Calculated properties

When the reaction Mo(CH3)Cl4* + H* → MoCl4* + CH4* on Mo(321) is calculated with r²SCAN+rVV10//rev-vdW-DF2 (remark: this method puts whole depositions too far uphill), the ΔE_rxn (species adsorbed separately) is -0.34 eV.
We ran r²SCAN+rVV10//rev-vdW-DF2 on *CH3 → *CH2 + *H on Al3Ta(110) (Al-terminated) (remark: not checked against measurements) and found that its ΔE_rxn (species adsorbed separately) is 0.62 eV.
When the reaction Al(CH3CH(CH2)CH3)2(CH2CHCH2)* → Al(CH3CH(CH2)CH3)(CH2CHCH2)* + CH3CH(CH2)CH3* on Al/Co-terminated CoAl(110) is calculated with optB88-vdW//rev-vdW-DF2 (remark: this method puts whole depositions too far uphill; a bond is so stretched that an adsorbate may be little more than its pieces; the program warned about an electronic state), the ΔE_rxn (species adsorbed separately) is -0.15 eV.
We ran optB88-vdW//r²SCAN+rVV10 on the reaction MoCl5 → MoCl4* + Cl* at a full inhibitor layer of aniline (bound by aniline → C6H6N* + H*; 1.4 per nm²), less one molecule per cell, on a-SiO2 in the dried state (surface concentration of free OH: 1.4/nm²) with Si sites that are strained and exposed (1.45 nm² surface unit cell) (remark: not checked against measurements; one patch of a glass that a learned potential made; the slab has a lower form) and found that its ΔE, separated reactants → adsorbed products is -2.00 eV.